Computed values

formula; symmetry; system; method; remark; result
chalcopyrite InAlAs2; I-42d; Al vacancy, in the growth that favours it most; r2SCAN+rVV10 with HSE06 band edges; further charges may be stable; "formation energy with Fermi level at valence band top (charge +1) 1.90 eV; formation energy with Fermi level at valence band top (charge 0) 3.04 eV; formation energy with Fermi level at valence band top (charge -1) 3.77 eV; formation energy with Fermi level at valence band top (charge -2) 4.35 eV; formation energy with Fermi level at valence band top (charge -3) 5.52 eV"
In3GaP4; P-43m; P on the Ga site; r2SCAN with HSE06 band edges; -; "transition level above valence band (+2/+1) 0.92 eV; transition level below conduction band (+2/+1) 0.65 eV; transition level above valence band (+1/0) 1.09 eV; transition level below conduction band (+1/0) 0.48 eV"
BaSr3Ti4O12; I4mm; Ba_Sr–Sr_Ba double antisite, charge: 0; r²SCAN; -; energy to exchange two nearby atoms -0.02 eV
TiSn7O16; Immm; N atom occupying an O lattice site, site 8l at 0 0.19 0.12; r2SCAN with HSE06 band edges; further charges may be stable; emission width at 300 K (hole capture at charge -1) 0.66 eV
MoP; P-6m2; dilute B solute on P's site; r²SCAN; with a chemical potential of -1.42 eV for the replaced atom; heat of solution from its element -0.18 eV
Al2SbAs; I-42d; (001) surface, ending in half a plane of Al over SbAs, from the bulk band edges; r2SCAN+rVV10; -; ionization energy 5.5 eV
BiMn(AsO4)2; I-4m2; -; r2SCAN+U; -; site moments (Mn) 4.27 μB
AgCd2AlS4; I-42m; Cd vacancy, in the growth that favours it most; r2SCAN with HSE06 band edges; -; "formation energy with Fermi level at valence band top (charge +4) 2.35 eV; formation energy with Fermi level at valence band top (charge +2) 1.63 eV; formation energy with Fermi level at valence band top (charge -1) 2.96 eV; formation energy with Fermi level at valence band top (charge -2) 4.18 eV"